Calculated properties

Calculations on Si: the Si(001) surface with 3 Si added, structure 254ee4 with r2SCAN meta-GGA yield a ΔE vs. initial structure of 0.43 eV.